With r2SCAN+rVV10, we obtain for Zr(NEtMe)4 adsorbed on hydroxylated monoclinic ZrO2(-111), with 4.5 bridging OH per nm² (0.75 intact molecules per nm²) (remark: a bond of the surface opens) a length of the shortest adsorbate-to-surface N-Zr bond of 2.44 Å, a length of the shortest adsorbate-to-surface Zr-O bond of 2.19 Å, a length of the shortest O-H···N H-bond, measured from the surface H atom to the acceptor of 1.98 Å, a largest-magnitude change in Zr-N bond length on adsorption (signed) of 0.371 Å, a largest-magnitude change in C-N bond length on adsorption (signed) of 0.053 Å and a largest-magnitude change in C-H bond length on adsorption (signed) of -0.017 Å.